Computed values

crystal; symmetry; case; theory; remark; surface energy [J m-2]
(11-20) Al3Ga2P4As surface; R3m; 5.8 Å thick; r2SCAN+rVV10; doubtful: it includes the strain energy of another functional's geometry; 1.13